Relaxed structures from a DFT study of interstitial H near the interface of HfO2/SiO2 on Si(110)

They can include metastable forms and reference structures, such as a clean host or a free molecule. Learned potentials proposed many of the starting structures, and made any amorphous part.

A periodic cell (H9Hf68O260Si244, net moment 1 μB), relaxed in HSE06:
581
Lattice="10.8885 11.549 0 -10.8885 11.549 0 -0.6497 0.8591 35.8661" pbc="T T T"
Si 2.397 5.858 0.184
Si 2.398 17.403 0.192
Si -2.871 6.002 0.294
Si 1.172 7.91 0.329
Si -4.18 7.977 0.276
Si 6.716 7.976 0.273
Si -8.341 9.86 0.262
Si 2.542 9.861 0.252
Si -2.988 10.039 0.349
Si 7.904 10.04 0.348
Si -2.868 17.546 0.303
Si 1.175 19.458 0.335
Si -4.125 15.511 0.368
Si 6.765 15.513 0.367
Si -4.389 11.931 0.535
Si 6.502 11.932 0.536
Si -2.781 13.598 0.531
Si 8.11 13.599 0.532
Si -8.299 13.686 0.48
Si 2.59 13.686 0.481
Si 1.111 3.943 0.552
Si -9.65 11.773 0.58
Si 1.234 11.775 0.567
Si 1.111 15.49 0.556
Si 3.927 5.966 2.087
Si 3.926 17.513 2.095
Si -5.586 7.909 2.195
Si 5.306 7.91 2.189
Si -7.002 9.8 2.238
Si 3.887 9.8 2.225
Si -1.552 5.981 2.283
Si -0.17 7.919 2.291
Si -1.561 9.855 2.276
Si -5.539 15.619 2.283
Si 5.352 15.618 2.285
Si -1.55 17.53 2.29
Si -0.167 19.468 2.297
Si -1.557 21.406 2.279
Si -1.447 2.099 2.432
Si -5.71 11.756 2.41
Si 5.18 11.755 2.409
Si -1.45 13.648 2.431
Si -6.958 13.728 2.388
Si 3.933 13.728 2.388
Si -0.118 0.172 2.472
Si -0.193 4.059 2.456
Si -0.122 11.721 2.457
Si -0.195 15.606 2.459
Si 2.591 5.992 4.114
Si 2.59 17.538 4.123
Si -2.884 5.999 4.214
Si -4.274 7.896 4.168
Si 1.188 7.895 4.212
Si 6.618 7.897 4.164
Si -8.322 9.798 4.212
Si -2.898 9.811 4.214
Si 2.568 9.796 4.199
Si 7.994 9.812 4.217
Si -4.252 11.736 4.249
Si 6.64 11.736 4.248
Si -4.231 15.623 4.231
Si 6.66 15.623 4.234
Si -2.884 17.548 4.216
Si 1.191 19.444 4.22
Si 1.208 4.094 4.312
Si -9.641 11.737 4.329
Si 1.247 11.735 4.308
Si -8.348 13.71 4.274
Si -2.909 13.67 4.263
Si 2.542 13.708 4.275
Si 7.983 13.67 4.265
Si 1.208 15.639 4.315
Si -1.53 5.991 6.139
Si 3.914 5.984 6.091
Si -5.614 7.894 6.101
Si -0.151 7.897 6.149
Si 5.281 7.897 6.096
Si -6.958 9.817 6.141
Si -1.532 9.812 6.143
Si 3.935 9.817 6.126
Si -5.608 15.615 6.133
Si 5.285 15.613 6.14
Si -1.526 17.542 6.138
Si 3.913 17.529 6.101
Si -1.527 21.365 6.15
Si -1.524 2.132 6.183
Si -0.17 4.069 6.219
Si -0.171 11.744 6.159
Si 10.72 11.747 6.185
Si -5.614 11.75 6.153
Si 5.28 11.75 6.152
Si -6.958 13.686 6.16
Si -1.525 13.679 6.179
Si 3.934 13.687 6.161
Si -0.17 15.618 6.222
Si -0.149 19.448 6.156
Si -2.902 5.987 8.04
Si -4.282 7.892 8.026
Si 6.618 7.903 8.022
Si 1.223 11.748 8.026
Si -4.244 15.611 8.048
Si -2.898 17.543 8.033
Si 1.204 4.049 8.136
Si 2.569 5.965 8.051
Si 1.226 7.908 8.056
Si -8.314 9.83 8.079
Si -2.918 9.812 8.06
Si 2.58 9.829 8.06
Si 7.986 9.821 8.072
Si -9.676 11.747 8.069
Si -4.262 11.753 8.07
Si 6.636 11.759 8.068
Si -8.321 13.681 8.075
Si -2.894 13.681 8.103
Si 2.569 13.684 8.074
Si 8.006 13.681 8.114
Si 1.204 15.602 8.14
Si 6.639 15.602 8.064
Si 2.57 17.517 8.068
Si 1.225 19.457 8.069
Si -1.468 5.997 9.892
Si -5.653 7.892 9.94
Si 5.227 7.888 9.916
Si -0.195 11.734 9.862
Si -1.477 17.55 9.896
Si -0.186 23.29 9.937
Si -1.488 2.132 10.036
Si 3.911 5.939 10.002
Si -0.142 7.923 9.96
Si -6.993 9.829 10.045
Si -1.54 9.822 9.967
Si 3.906 9.837 10.022
Si -5.63 11.755 9.982
Si 5.267 11.762 9.976
Si -6.975 13.706 10.001
Si -1.492 13.672 10.009
Si 3.889 13.692 10.022
Si -5.575 15.593 9.98
Si 5.297 15.586 9.998
Si 3.906 17.486 10.029
Si -0.141 19.468 9.977
Si -1.535 21.368 9.998
Si -0.158 4.072 10.067
Si -0.171 15.622 10.067
Si -4.178 7.874 11.742
Si 1.116 11.738 11.746
Si -2.8 6.003 11.773
Si 6.646 7.855 11.754
Si -9.692 11.755 11.791
Si 2.363 13.721 11.848
Si -8.48 13.763 11.827
Si -4.039 15.568 11.78
Si 6.84 15.583 11.792
Si -2.827 17.545 11.765
Si 2.544 5.948 11.946
Si 1.247 7.875 11.858
Si -2.865 9.827 11.923
Si 7.957 9.791 11.909
Si -4.236 11.765 11.858
Si 6.659 11.785 11.859
Si 1.231 19.401 11.892
Si -8.366 9.818 12.007
Si 2.511 9.852 11.953
Si -2.793 13.6 11.97
Si 8.096 13.63 11.985
Si 2.543 17.482 11.992
Si 1.026 4.087 12.118
Si 1.021 15.616 12.118
Si 5.371 15.647 13.53
Si -5.5 15.671 13.518
Si 0.057 0.951 13.631
Si -5.471 7.978 13.647
Si -5.748 11.977 13.62
Si 5.133 11.987 13.597
Si -7.027 13.911 13.594
Si 3.827 13.9 13.598
Si 5.33 7.999 13.656
Si -6.755 9.883 13.745
Si 4.073 9.932 13.735
Si -0.141 11.699 13.691
Si -1.61 6.037 13.771
Si 4.048 6.004 13.768
Si -0.072 7.806 13.761
Si -1.409 9.689 13.817
Si -1.656 17.477 13.77
Si 4.075 17.549 13.8
Si -0.102 19.223 13.784
Si -1.555 21.027 13.819
H -0.83 22.378 13.88
Si -0.468 4.035 14.095
Si -1.679 13.423 14.095
Si -0.462 15.504 14.128
Si -1.849 2.053 14.192
O 1.207 11.823 14.681
O -9.7 12.513 14.837
H -2.598 6.224 14.871
O -4.484 8.297 14.917
H -5.026 12.243 14.865
H 5.843 12.231 14.851
H -2.635 17.705 14.869
O 6.283 8.296 14.959
O 3.287 14.342 15.125
O -7.553 14.362 15.119
O 0.825 7.846 15.17
O 5.632 15.5 15.198
O -5.228 15.559 15.186
O 0.758 19.181 15.219
O 3.511 5.496 15.272
O -2.123 9.333 15.269
O 3.522 17.031 15.297
O -2.219 20.781 15.295
O -6.964 9.551 15.359
O 3.841 9.745 15.366
O -2.652 13 15.382
O 8.124 13.017 15.451
O 0.276 4.294 15.574
O 0.224 15.763 15.63
O 0.696 21.706 15.739
Si -6.753 15.617 15.831
Si -3.604 9.206 15.912
Si 7.185 9.188 15.945
Si 4.111 15.583 15.851
O -4.045 10.762 16.091
O 6.792 10.755 16.106
Si -9.572 11.596 16.144
Si 1.219 11.536 16.258
O 0.394 10.158 16.445
Si 0.91 20.249 16.412
Si 0.909 8.627 16.57
Si -3.276 12.107 16.608
O -8.074 11.395 16.698
Si 7.521 12.101 16.663
Si -7.44 9.908 16.839
Si 3.425 9.927 16.894
O 2.664 11.358 16.942
O 0.492 12.731 16.999
Si -0.1 4.426 17.126
O 2.41 8.686 17.172
Si -0.12 16.072 17.166
O 2.34 20.303 17.167
O -3.702 8.468 17.329
O -1.456 16.981 17.337
O -1.48 5.255 17.367
O 7.088 8.475 17.365
O -10.402 12.157 17.379
O -6.822 15.491 17.418
O 4.044 15.464 17.44
O -4.354 12.942 17.507
O -2.102 11.627 17.617
O 6.432 12.91 17.571
O -0.187 20.042 17.568
O -0.03 7.97 17.679
O 8.694 11.636 17.675
O -0.364 2.978 17.777
O 1.09 16.843 17.917
O 1.053 5.159 17.991
O -0.461 14.759 18.04
O -6.408 9.927 18.08
O 4.498 9.938 18.105
Si 0.487 1.802 18.441
Si 0.462 13.5 18.395
O -3.827 5.846 18.639
O -3.819 17.47 18.623
Si -2.239 5.691 18.7
Si -2.228 17.359 18.684
O -8.941 13.771 19.005
O 1.908 13.891 19.021
O -1.899 7.275 19.131
Si -4.362 13.339 19.087
Si 6.467 13.34 19.138
O -1.872 18.939 19.091
Si -0.419 19.71 19.112
Hf -4.014 7.91 19.162
Si -0.404 7.955 19.23
Hf -4.055 19.498 19.206
O -3.579 14.71 19.308
O 7.277 14.698 19.34
Hf -7.226 15.236 19.324
Hf 3.621 15.296 19.357
Hf -1.755 11.106 19.467
Hf 9.087 11.19 19.535
Si 1.276 17.228 19.504
Si 1.226 5.468 19.592
Si -6.656 9.506 19.644
O -0.115 12.562 19.618
O -6.086 7.936 19.671
O 4.747 7.904 19.651
Si 4.205 9.48 19.652
O -5.868 13.592 19.735
O 0.676 18.724 19.737
O -0.2 1.133 19.78
O 2.807 5.525 19.833
O 4.969 13.619 19.778
O 2.856 17.187 19.778
O -0.506 9.402 19.947
O -3.162 9.601 19.863
O 7.696 9.644 19.889
O -3.603 12.156 19.943
O 0.558 6.903 19.981
O 7.219 12.171 20.024
O -0.549 21.057 20
O -1.889 4.931 20.086
O -8.142 9.814 20.146
O 2.717 9.803 20.129
O -1.918 16.588 20.069
O 0.561 4.269 20.448
O 0.552 16.157 20.448
O -5.871 16.335 20.445
O 5.005 16.333 20.526
Hf -3.902 4.542 20.73
O -5.642 10.178 20.697
Hf -3.896 16.103 20.677
O 5.216 10.096 20.752
O -4.176 6.71 21.005
O -4.217 18.27 21
Hf -9.291 13.043 21.105
Hf 1.616 12.983 21.058
O -7.876 14.498 21.123
O 2.969 14.509 21.136
Hf 4.462 6.624 21.393
Hf 4.504 18.212 21.423
O -1.84 11.292 21.502
Hf 6.89 10.738 21.629
Hf -3.963 10.775 21.58
O 8.994 11.266 21.577
O -7.731 12.043 21.83
O 3.181 12.025 21.79
Hf -0.794 4.561 21.917
Hf -0.802 16.375 21.921
O 3.064 7.948 22.003
O -10.173 11.216 22.012
O 0.724 11.183 21.965
Hf -6.292 13.643 21.979
Hf 4.573 13.664 21.977
O -4.509 14.622 22.031
O 3.111 19.535 22.04
O -1.335 7.501 22.099
Hf -8.405 10.012 22.148
Hf 2.48 9.984 22.141
O 6.384 14.609 22.075
O -1.351 18.884 22.082
Hf -0.887 9.468 22.238
Hf -0.922 20.928 22.22
O -2.783 5.025 22.503
O -2.867 16.579 22.511
O -3.101 9.23 22.593
O -5.225 11.999 22.622
O 5.647 12.017 22.631
O -3.083 20.7 22.573
O -1.483 2.81 22.708
O -1.4 14.543 22.688
O 0.987 2.196 22.846
O 3.389 5.56 22.776
Hf -3.129 7.128 22.794
O 1.024 13.683 22.806
O 3.418 17.149 22.801
Hf -3.196 18.643 22.823
O 0.491 5.532 22.942
O 0.934 20.316 22.912
O 0.948 8.786 22.964
O 0.569 17.115 23.026
O -5.261 7.407 23.098
O 5.581 7.385 23.091
Hf -0.768 12.483 23.219
Hf 10.136 12.385 23.251
Hf 1.759 6.958 23.429
Hf 1.81 18.547 23.473
O -7.133 14.435 23.718
Hf -3.298 14.532 23.713
O 3.747 14.456 23.72
O -7.094 10.021 23.764
O 3.771 10.006 23.76
O -2.662 12.618 23.801
Hf 7.558 14.399 23.769
O -1.111 10.546 23.89
O 8.23 12.469 23.943
O -1.101 21.987 23.885
O -4.91 16.252 24.446
O 5.975 16.218 24.455
Hf -6.879 16.385 24.521
Hf 4.013 16.39 24.535
Hf -5.993 8.498 24.618
Hf 4.864 8.474 24.618
O -4.594 10.129 24.644
O 6.277 10.11 24.595
Hf -5.902 11.69 24.578
Hf 4.946 11.658 24.57
O -2.558 6.703 24.742
Hf -8.972 13.832 24.746
Hf 1.897 13.859 24.726
O 3.317 7.092 24.81
O -4.831 13.437 24.788
O 6.035 13.399 24.816
O -2.551 18.265 24.756
O 3.356 18.671 24.853
O -10.668 12.652 25.011
O 0.167 12.747 25.001
O 3.11 12.332 25.242
O 2.09 4.266 25.263
O 0.682 6.767 25.342
O -7.74 12.321 25.266
O 2.089 15.835 25.275
Hf -2.612 10.493 25.42
Hf 8.278 10.542 25.412
O 0.701 18.375 25.38
O -2.95 3.492 25.65
O -2.937 15.09 25.641
Hf -3.745 5.431 26.007
O -5.015 7.075 26.002
O -1.187 9.171 25.963
Hf -3.742 16.998 26.025
O -5.035 18.637 25.994
O -1.207 20.75 26.02
Hf -1.089 7.295 26.103
Hf -1.087 18.879 26.13
O -2.01 12.012 26.439
O 8.92 12.003 26.494
O 3.895 5.408 26.647
O -6.367 9.229 26.596
O 4.487 9.219 26.584
O -5.609 11.805 26.639
O 5.215 11.791 26.627
Hf -4.431 13.895 26.727
O 3.895 16.958 26.661
Hf 1.758 5.664 26.797
Hf 6.427 13.883 26.756
Hf 1.752 17.228 26.814
O -9.279 13.593 26.888
O 1.592 13.603 26.879
Hf -0.111 12.082 27.028
O -3.507 9.818 27.097
O 7.334 9.872 27.067
Hf -10.969 12.056 27.064
O -6.471 14.107 27.202
O 4.401 14.105 27.223
O -2.299 6.109 27.315
O -2.31 17.694 27.338
O -9.136 10.826 27.387
O 1.715 10.838 27.359
Hf -7.621 12.346 27.414
Hf 3.23 12.349 27.403
O -4.657 15.823 27.406
O 6.231 15.811 27.415
Hf -6.426 7.337 27.456
Hf 4.448 7.33 27.46
O 0.152 4.669 27.574
O 2.435 7.538 27.595
O 0.14 16.229 27.576
O 2.451 19.089 27.618
Hf -5.161 10.201 27.919
Hf 5.687 10.206 27.909
O -0.135 7.415 27.971
O -0.121 18.963 27.995
Hf 1.104 9.039 28.258
Hf 1.13 20.584 28.285
Hf -6.482 15.726 28.426
Hf 4.395 15.74 28.431
O -0.407 1.753 28.492
O 2.467 4.551 28.468
O -0.508 10.459 28.471
O 6.831 13.123 28.502
O -4.046 13.201 28.509
O -0.441 13.316 28.459
O 2.454 16.099 28.478
O -0.477 22.003 28.505
Hf 1.046 3.045 28.705
Hf 1.027 14.597 28.697
O -5.553 8.505 28.942
O 5.328 8.501 28.93
Hf -1.117 5.671 28.978
O -6.585 11.435 29.015
O 4.263 11.431 29.007
Hf -1.122 17.228 28.99
O -5.986 17.609 29.028
O 4.905 17.615 29.031
O -8.243 13.38 29.264
O 2.613 13.375 29.264
O -2.63 4.619 29.728
O -2.845 11.3 29.66
O 8.071 11.282 29.707
O -2.637 16.174 29.738
Si -1.378 10.653 29.834
Si -1.346 22.196 29.869
Si -3.57 12.717 29.959
Si 7.313 12.685 29.969
O 0.197 4.344 30.136
O 1.732 8.954 30.063
O 0.188 15.886 30.138
O 1.758 20.508 30.088
O -6.208 14.845 30.328
O 4.673 14.838 30.326
O -1.663 9.191 30.358
O -1.614 20.729 30.387
O -1.164 6.754 30.634
Hf -5.532 7.227 30.64
Hf 5.359 7.226 30.631
Hf -6.777 12.686 30.592
Hf 4.092 12.684 30.582
O -2.545 13.745 30.637
O 8.32 13.74 30.629
O -1.167 18.289 30.658
O -0.473 11.505 30.86
O 6.017 12.441 30.892
O -4.853 12.466 30.899
O -0.436 23.044 30.892
O -3.67 7.569 31.035
O -3.668 19.141 31.018
Si -2.721 3.74 31.07
Si -2.715 15.294 31.079
Si -2.108 7.913 31.209
Si -2.105 19.459 31.223
O -6.892 8.396 31.402
O 3.98 8.388 31.368
Si 2.388 8.485 31.484
Si 2.404 20.041 31.511
O 0.435 2.324 31.65
Si 0.051 3.904 31.706
O 0.423 13.868 31.655
Si 0.05 15.45 31.711
Si -5.693 15.598 31.723
Si 5.188 15.595 31.72
O -6.041 17.147 31.706
O 4.832 17.141 31.702
O 1.783 7.046 31.911
O -4.098 15.446 31.887
O 6.785 15.454 31.877
O 1.797 18.6 31.927
O -1.502 4.08 32.105
O -7.581 11.779 32.135
O 3.286 11.783 32.124
Si -0.229 12.449 32.13
Si -11.092 12.457 32.148
O -1.499 15.637 32.117
O 1.994 9.515 32.65
O 1.097 4.668 32.667
O 1.103 16.215 32.664
O 1.997 21.074 32.67
O -1.9 8.325 32.759
O -6.46 14.668 32.832
O 4.43 14.664 32.833
O -1.92 19.859 32.779
O -1.609 12.655 32.94
O 9.3 12.667 32.948
Si 2.275 11.026 33.133
O -10.006 11.808 33.133
O 0.853 11.778 33.104
Si 1.282 6.203 33.183
Si -8.594 11.034 33.151
Si 1.289 17.748 33.19
O -0.184 6.623 33.68
O -0.177 18.171 33.683
Si -1.313 7.68 34.093
Si -1.311 19.219 34.105
O 2.267 6.42 34.473
Si -1.924 12.7 34.515
Si 8.967 12.702 34.52
Si -6.528 14.619 34.46
Si 4.362 14.617 34.461
O 2.271 17.959 34.483
O -8.133 10.934 34.715
O 2.736 10.933 34.696
O -2.474 6.894 34.894
H -5.728 8.805 34.949
H 5.17 8.803 34.945
O -2.71 11.334 34.913
O 8.174 11.337 34.907
O -2.738 14.04 34.939
O 8.152 14.044 34.938
O -8.069 14.626 34.944
O 2.821 14.625 34.945
O -2.46 18.424 34.911
O -0.633 8.831 35.005
O 5.042 13.25 35.015
O -5.847 13.252 35.014
O -5.766 15.966 34.965
O 5.124 15.963 34.966
O -0.632 20.375 35.013
O -0.504 12.801 35.237
O -0.513 1.244 35.262
H -0.484 4.626 35.282
H -0.483 16.174 35.285
